Calculated properties

When the barium germanide Ba₂Ge (#62) (species: O2) is calculated with r²SCAN, the energy given off on taking up O2 is 10.37 eV per molecule and the mass that the first step takes up as O2 is 2.3 %.
We ran r²SCAN on ZnIn₂S₄ (zinc indium sulfide) (#82) and found that its energy given off on taking up O2 is 3.90 eV per molecule and its mass that the first step takes up as O2 is 45.4 %.
We ran r2SCAN+rVV10 on the lead tungsten sulfide PbWS₄ (#88) (remark: the crystal is unstable) and found that its energy given off on taking up O2 is 5.14 eV per molecule.
We ran r2SCAN+rVV10 on the nickel tungsten sulfide NiWS₄ (#72) (remark: the crystal is unstable) and found that its energy given off on taking up O2 is 5.42 eV per molecule.
We ran r2SCAN+rVV10 on CuSe (copper(II) selenide) (#14) (remark: the crystal is unstable) and found that its energy given off on taking up O2 is 3.41 eV per molecule.
We ran r²SCAN on the copper zinc gallium sulfide CuZnGaS₃ (#24) (remark: the crystal is unstable) and found that its energy given off on taking up O2 is 4.08 eV per molecule.
We ran r²SCAN on monoclinic thallium gallium diselenide (#15) (species: O2, start: crystal) and found that its energy given off on taking up O2 is 4.26 eV per molecule and its mass that the first step takes up as O2 is 5.6 %.
We ran r²SCAN on RbPoO3 (Pm-3m) and found that its energy given off on taking up O2 is 0.01 eV per molecule and its mass that the first step takes up as O2 is 14.0 %.
When RuPtP4 (P21) is calculated with r2SCAN+rVV10 (remark: the crystal is unstable), the energy given off on taking up O2 is 5.77 eV per molecule.
We ran r²SCAN on HgTeS3 (P21) (remark: the crystal is unstable) and found that its energy given off on taking up O2 is 3.69 eV per molecule.
We ran r²SCAN on the yttrium scandium sulfide YScS₃ (#62) (remark: the crystal is unstable) and found that its energy given off on taking up O2 is 5.75 eV per molecule.
We ran HSE06 on the technetium arsenide TcAs₄ (#9) and found that its energy given off on taking up O2 is 3.93 eV per molecule and its mass that the first step takes up as O2 is 6.0 %.
We ran r2SCAN+rVV10 on KGaSe2 (I-4m2) (remark: the crystal is unstable) and found that its energy given off on taking up O2 is 4.69 eV per molecule.
We ran r²SCAN on the actinium copper oxide AcCuO₃ (#221) and found that its energy given off on taking up O2 is 0.00 eV per molecule and its mass that the first step takes up as O2 is 0.0 %.